When Ti5GeSb2 (I4/mcm) is calculated with LDA (remark: doubtful: it includes the strain energy of another functional's geometry), the ΔH_f is -0.7 eV/atom. We ran r²SCAN+rVV10 on BaPtNiAl5 (Imm2) (remark: doubtful: it includes the strain energy of another functional's geometry) and found that its ΔH_f is -0.7 eV/atom. When 1T''-vanadium ditelluride is calculated with rMS-RPBEl (remark: doubtful: it includes the strain energy of another functional's geometry), the ΔH_f is -0.3 eV/atom. When Co4IrPtCu4Al6 (Fmm2) is calculated with LDA (remark: doubtful: it includes the strain energy of another functional's geometry), the ΔH_f is -0.4 eV/atom. When SrPd3CuAg (P6_3/mmc) is calculated with HSE06 (remark: doubtful: it includes the strain energy of another functional's geometry), the ΔH_f is -0.4 eV/atom. We ran HSE06 on RbBrF6 (R-3m) and found that its ΔH_f is -1.4 eV/atom. When Rb2NiS2 (Immm) is calculated with LDA (remark: doubtful: it includes the strain energy of another functional's geometry), the ΔH_f is -0.9 eV/atom. When Nb3V2Ru3 (Amm2) is calculated with TPSS (remark: doubtful: it includes the strain energy of another functional's geometry), the ΔH_f is -0.2 eV/atom. When La4Pt4MgIn (P4/m) is calculated with PBEsol, the ΔH_f is -1.0 eV/atom. We ran HSE06 on V11Co (Immm) (remark: doubtful: it includes the strain energy of another functional's geometry) and found that its ΔH_f is 0.0 eV/atom. We ran r²SCAN on Au2CuAg5 (I4/mmm) and found that its ΔH_f is 0.0 eV/atom. When a two-dimensional (2D) nanosheet of NbFeS5 (P2_1/m) (thickness 1 layer) is calculated with rVV10, the ΔH_f is -0.7 eV/atom.